Task: estimate the harmonic transition-state theory on optB88-vdW//rev-vdW-DF2 result for the reaction Si2Cl6* → 2 SiCl3* on Si/Ti-terminated C54-TiSi2(131) (axes a < b < c) (remark: the same calculation in rev-vdW-DF2 missed its lab check on barriers; the path may rise further; only an estimate, as no saddle converged).
Answer: log10(k_f/s⁻¹) at 200 °C 8.2, log10(k_f/s⁻¹) at 300 °C 9.0, log10(k_f/s⁻¹) at 400 °C 9.6, 300 °C reverse rate constant per site at unit coverages, log10(k/s⁻¹) -16.4 and base-10 logarithm of the reactive sticking coefficient at 300 °C 0.0

Q: What does DFT-r2SCAN give for WC [P-6m2, hexagonal] (isostructural with WC, tensile axis [2-1-10], superposed isotropic pressure held at 4 GPa, remaining stresses relaxed, stress and strain with respect to the hydrostatically compressed crystal)?
A: The true stress at 1% tensile strain is 6.32 GPa, the true stress at 2.5% tensile strain is 15.2 GPa, the true stress at 5% tensile strain is 27.9 GPa, the true stress at 7.5% tensile strain is 39.0 GPa, the true stress at 10% tensile strain is 48.4 GPa and the true stress at 12.5% tensile strain is 55.5 GPa.

Task: estimate the TASK on r2SCAN geometries result for β-Ga2O3 (C2/m) with Lu on 1.67% of the Ga sites (6.3×10²⁰ cm⁻³) (periodic array of neutral dopants, site beside 6 O, at the undoped r2SCAN lattice, no spin-orbit coupling) (remark: not checked against measurements).
Answer: calculated intrinsic band gap of the host material 4.060 eV and calculated lowest unoccupied minus highest occupied band energy in the doped supercell over the k-point set 4.122 eV

Task: estimate the DFT-r2SCAN result for an extra La atom in amorphous MgAl2O4 (charge +3, mean over cells' lowest sites) (remark: a learned potential made the glass).
Answer: q_Bader(La) 2.21 e and M_tot 0.0 Bohr magnetons

Q: What does DFT-PBEsol give for the band of the symmetric Si-Cl stretch of Cl bonded to Si (one mode per cell) at the reacting site after the step SiHCl3(g) → SiHCl2* + Cl* (at two bonded surface atoms (bare Ge and bare Ge)) on H-terminated Si(110) (apart from the reaction site) (computational cell 1.3 nm² in area) (remark: the product may have lower forms)?
A: The harm. freq. is 509 1/cm.

Task: estimate the BEEF-vdW on rescaled rev-vdW-DF2 geometries result for inward migration of O at the mixed Ru/Si-terminated (110) surface of CsCl-type RuSi (most weakly bound atom of a 9.6 atoms/nm² O adlayer (7 per cell), the rest remaining adsorbed, from its most stable subsurface site within 2.15 Å of the surface to its most stable site at a depth of 2.15–4.3 Å) (remark: not checked against measurements; the layer reconstructs the surface, and other reconstructions may be lower; a whole plane shifted sideways, so it may depend on the slab's size; metastable, as a structure with another adatom moved lies lower; the saddle leads to a state with another adatom moved; not the effective barrier, as the route passes a lower minimum that would trap the atom).
Answer: transition-state energy relative to the initial state, excluding zero-point energy 2.71 eV

Task: estimate the DFT-r2SCAN result for an O vacancy holding one H in amorphous In-Sn-Zn oxide (In:Sn:Zn = 1:1:1) (charge -1, with H bonded to Zn at 1.66 Å, Zn at 1.82 Å, and 2.48 Å from the nearest O) (remark: a learned potential made the glass; this method's wavenumbers just missed their lab check).
Answer: highest harmonic wavenumber of H 1589 1/cm and net Bader charge of H -0.48 e

Task: estimate the DFT-HSE06 result for an O dangling bond (backed by one Si) with added H near the interface of SiO2 on 3C-SiC(001) (at a depth of 3.6 Å in amorphous SiO2 from interface 1) (remark: one site in one model; shallow levels aren't counted; a lower structure may be missing).
Answer: stable charge across the gap of 3C-SiC 0.00 e